An ordered alloy formed by replacing 1 out of every 16 Mo atoms with Zr in Mo (Im-3m, No. 229) (neutral Mo15Zr cell of symmetry Pm-3m, in tension along [100], other stresses relaxed) was studied in r2SCAN (remark: not checked against measurements; earlier instabilities weren't tested), where its ideal tensile strength (first peak of the true stress) equals 28.7 GPa, its engineering tensile strain at the peak stress equals 12.5 % and its change in the ideal tensile strength from the pure host's equals -9.1 %.
Within rev-vdW-DF2, the reaction 5 HfN(s) + Hf(N(CH3)2)3Cp(g) → 2 Hf3N4(s) + 21/4 C(s) + 23/4 CH4(g) (remark: this method missed its lab check, putting depositions too far uphill) is found to have an electronic reaction energy of -6.93 eV, a reaction free energy with each gas at 1 bar (200 °C) of -9.89 eV, a reaction free energy with each gas at 1 bar (300 °C) of -10.41 eV and a reaction free energy with each gas at 1 bar (400 °C) of -10.92 eV.
Within r2SCAN, an O atom (bonded to 3 In; 3.08 Å from the defect) at an O vacancy with one H 2.1 Å away (charge -1; as H on metal; the missing O was bonded to 3 In; the metals nearest to the vacant site are In at 1.7 Å, In at 1.8 Å, In at 2.2 Å, In at 3.6 Å and In at 3.9 Å) in amorphous In-Zn oxide (In:Zn = 5:1) (remark: such values missed their lab check; a learned potential made the glass; the structure isn't a minimum in HSE06; metals trap two of the electrons, and in HSE06 such forms are almost never as stable as charge +1) is found to have a quadrupole coupling C_Q of ¹⁷O of 5.99 MHz and a field-gradient asymmetry η of 0.49.
Within r2SCAN+rVV10, one Ta adatom at the A step of Cu(111), the step with a square microfacet (remark: the adatom is metastable, as it's lower once it enters or rearranges the surface; functionals disagree on its spin) is found to have an energy at the step's foot relative to the terrace of -1.203 eV.
an H interstitial defect near the HfO2–GaN(0001) interface (0.1 Å into the GaN from interface 2, the N face, (000-1), of GaN against HfO2, bonded to 1 N at charge +1, bonded to 2 Hf at charge -1) was studied in TASK (remark: one site in one model; the H stays a proton, with its electrons on the stack's own atoms; the same calculation in HSE06 missed its lab check), where its effective correlation energy U (charge 0) equals -1.89 eV.
Within r2SCAN, Si migration by the vacancy mechanism in RuTi (Pm-3m) (on Ru's site, paired with a vacancy of Ru, rich limits set by the pure elements or spontaneous vacancies, ignoring other compounds) (remark: this method missed its lab check; a structure wasn't relaxed in its final electronic state; an upper bound; diffusion in real samples may be far faster) is found to have an activation energy of diffusion with equilibrium vacancies (Ru-rich) of 6.71 eV and an activation energy of diffusion with equilibrium vacancies (Ti-rich) of 5.01 eV.
the gas-phase ligand exchange Ni(CH2CHCH2)Cp + SiH2I2 → NiCpI + SiH2ICH2CHCH2 was studied in ωB97M-V//ωB97X-D3(BJ) (remark: not checked against measurements), where its activation enthalpy at 298 K (from separated reactants, triplet path) equals 78.7 kJ/mol.
Within HSE06, the magnesium–indium complex (MgGa–InGa) in monoclinic Ga2O3 (charge 0, spin 1/2, on the Ga site with 6 O at a mean 2.00 Å and the Ga site with 6 O at a mean 2.00 Å, about C1 symmetry, nucleus: In with 6 O at 2.08 to 2.20 Å, part of the defect, 4.8 Å from the atom with the most spin) (remark: the isotropic part lacks core polarization) is found to have an isotropic ¹¹⁵In hyperfine coupling a of -6.45 MHz and an axial ¹¹⁵In hyperfine coupling b (A∥ = a + 2b) of 0.40 MHz.
Within optB88-vdW//rev-vdW-DF2, tmeda adsorbed on Al-terminated NiAl(100) (tmeda: tetramethylethylenediamine) (remark: the same calculation in rev-vdW-DF2 missed its lab check on binding energies) is found to have a harmonic free energy of adsorption at 10 Pa (200 °C) of -0.27 eV, a harmonic free energy of adsorption at 10 Pa (300 °C) of 0.03 eV and a harmonic free energy of adsorption at 10 Pa (400 °C) of 0.34 eV.
An aluminum interstitial defect (Al_{i}) in zinc-blende BP (F-43m, No. 216) (charge +3) was studied in PBEsol (partly with r2SCAN force constants) + T-matrix (remark: not checked against measurements; from a small supercell, whose images affect the defect strongly), where its lowest resonant phonon-scattering frequency (sharp or broad, from the scattering phase shifts) equals 9.5 THz.
One NH3 molecule in Si-rich hydrogenated amorphous silicon nitride (a-SiN:H, 13 at.% H, Si52N56H16 supercell) (at one cell's bottleneck, centred 1.72 Å from the nearest atom of the undisturbed glass, closest contact N to Si 1.77 Å) was studied in r2SCAN on r2SCAN+rVV10 geometries (remark: not checked against measurements; the glass is a bond-switching model; bonds of the glass change; for the intact gas, which may also react with the glass; the gas reacts beyond the saddle; a lower path may be missing), where its barrier to permeation (highest point of the easiest path through the glass, relative to the free gas) equals 3.60 eV and its barrier to diffusion (highest point of the easiest path through the glass, relative to the lowest site) equals 1.48 eV.
Within r2SCAN, In substituting for As near the interface between HfO2 and In-terminated InAs(001) (8.2 Å into the InAs from interface 1, the upper cation-terminated (001) face of InAs against HfO2, at a site bonded to 4 In, Fermi level at the VBM of InAs, against tetragonal In and grey As) (remark: one site in one model; not converged with the cell's size; not checked against measurements) is found to have a formation energy (charge +2) of 2.52 eV.